{"compound": "CaMg", "space_group": "Cmmm", "method": "DFT (LDA)", "remark": "doubtful: the cell and its end members may not have kept one structure", "alloy formation energy referenced to the P63/mmc phases of magnesium and calcium [meV per atom]": -105.7}